First-principles data

vacancy-compensated Yb-doped ZrO2 (monoclinic, P21/c) with 6.25% Yb on cation sites and 1.56% vacancies on O sites (no applied stress, one SQS realization with cell contents Zr30Yb2O63) was studied in r2SCAN+rVV10, where its mean net Bader charge of Yb equals 2.19 e, its mean net Bader charge of Zr equals 2.68 e and its mean net Bader charge of O equals -1.35 e.

orthorhombic antipolar HfO2 (space group No. 61, Pbca) containing ytterbium on 18.8% of its cation sites and charge-balancing oxygen vacancies on 4.69% of its O sites (no applied stress, one SQS realization with cell contents Hf26Yb6O61) was studied in r2SCAN+rVV10 (remark: the antipolar phase is strongly distorted), where its mean net Bader charge of Yb equals 2.22 e, its mean net Bader charge of Hf equals 2.72 e and its mean net Bader charge of O equals -1.38 e.

Within r2SCAN+rVV10, Yb-doped polar orthorhombic Hf0.5Zr0.5O2 (Pca2₁) with Yb on 6.25% of cation sites and charge-compensating vacancies on 1.56% of O sites (no applied stress, one SQS realization with cell contents Hf15Zr15Yb2O63) is found to have a mean net Bader charge of Yb of 2.20 e, a mean net Bader charge of Hf of 2.73 e, a mean net Bader charge of Zr of 2.69 e and a mean net Bader charge of O of -1.36 e.